{"formula": "rock-salt magnesium selenide", "xc": "GW (G0W0 from PBE)", "calculated smallest valence-to-conduction band gap at the same k-point [eV]": 3.910, "measured": "MgSe (zincblende, F-43m): band gap = 4.0 eV"}
{"formula": "2H-tungsten ditelluride", "xc": "HSE06@PBE", "calculated smallest valence-to-conduction band gap at the same k-point [eV]": 1.441}
{"formula": "Ga3AlAs4", "sg": "Amm2", "case": "-4.5% uniaxial deformation along [001], cell otherwise fixed", "xc": "HSE06@PBE", "calculated smallest valence-to-conduction band gap at the same k-point [eV]": 1.280, "measured": "Ga0.75Al0.25As (alloy, F-43m): band gap = 1.81 eV (film, 300 K, direct, reflectivity)"}
{"formula": "Hf2Si2SO7", "sg": "Cm", "xc": "PBE0@PBE", "calculated smallest valence-to-conduction band gap at the same k-point [eV]": 5.973}